Calculated properties

NiZnGa2 [Cmcm] was studied in r2SCAN, where its absorption of a small sphere in water (400 to 700 nm) equals 8.2 μm²/μm³ and its absorption of a small sphere in water (700 to 1350 nm) equals 4.5 μm²/μm³.

Fe3Pd2Pt [Cmmm] was studied in r2SCAN, where its absorption of a small sphere in water (400 to 700 nm) equals 14 μm²/μm³ and its absorption of a small sphere in water (700 to 1350 nm) equals 5.3 μm²/μm³.

HfCuIn2 [P4/mmm] was studied in r2SCAN, where its absorption of a small sphere in water (400 to 700 nm) equals 13 μm²/μm³ and its absorption of a small sphere in water (700 to 1350 nm) equals 6.2 μm²/μm³.

Within r2SCAN, Ni3Pt [Imm2] is found to have an absorption of a small sphere in water (400 to 700 nm) of 14 μm²/μm³ and an absorption of a small sphere in water (700 to 1350 nm) of 3.3 μm²/μm³.

Y2Cu2B2CN [P4mm] was studied in r2SCAN, where its absorption of a small sphere in water (400 to 700 nm) equals 27 μm²/μm³ and its absorption of a small sphere in water (700 to 1350 nm) equals 7.3 μm²/μm³.

Within r2SCAN, Hf3Pd4Zn4 [Immm] is found to have an absorption of a small sphere in water (400 to 700 nm) of 19 μm²/μm³ and an absorption of a small sphere in water (700 to 1350 nm) of 5.0 μm²/μm³.

Within r2SCAN, PdHg4 [Im-3m] is found to have an absorption of a small sphere in water (400 to 700 nm) of 28 μm²/μm³ and an absorption of a small sphere in water (700 to 1350 nm) of 3.3 μm²/μm³.

Mg2RhB6 [Pbam] was studied in r2SCAN, where its absorption of a small sphere in water (400 to 700 nm) equals 10 μm²/μm³ and its absorption of a small sphere in water (700 to 1350 nm) equals 2.4 μm²/μm³.

SrPtAs2 [P2/m] was studied in r2SCAN, where its absorption of a small sphere in water (400 to 700 nm) equals 13 μm²/μm³ and its absorption of a small sphere in water (700 to 1350 nm) equals 2.8 μm²/μm³.

Ni2RuZn [P4/mmm] was studied in r2SCAN, where its absorption of a small sphere in water (400 to 700 nm) equals 11 μm²/μm³ and its absorption of a small sphere in water (700 to 1350 nm) equals 3.3 μm²/μm³.

Within r2SCAN, Ca5Ag4Al [P4/mmm] is found to have an absorption of a small sphere in water (400 to 700 nm) of 38 μm²/μm³ and an absorption of a small sphere in water (700 to 1350 nm) of 6.5 μm²/μm³.

Within r2SCAN, TaNb2O6 [P42/mnm] is found to have an absorption of a small sphere in water (400 to 700 nm) of 11 μm²/μm³ and an absorption of a small sphere in water (700 to 1350 nm) of 13 μm²/μm³.

CaY2Cu3 [P4/mmm] was studied in r2SCAN, where its absorption of a small sphere in water (400 to 700 nm) equals 32 μm²/μm³ and its absorption of a small sphere in water (700 to 1350 nm) equals 6.2 μm²/μm³.

Within r2SCAN, Zr2Zn2Al [P4/mbm] is found to have an absorption of a small sphere in water (400 to 700 nm) of 16 μm²/μm³ and an absorption of a small sphere in water (700 to 1350 nm) of 4.4 μm²/μm³.

SrIrGe3 [I4mm] was studied in r2SCAN, where its absorption of a small sphere in water (400 to 700 nm) equals 18 μm²/μm³ and its absorption of a small sphere in water (700 to 1350 nm) equals 4.3 μm²/μm³.

Within r²SCAN+U+rVV10, Fr2VI6 [R-3m] is found to have an absorption of a small sphere in water (400 to 700 nm) of 6.3 μm²/μm³ and an absorption of a small sphere in water (700 to 1350 nm) of 3.5 μm²/μm³.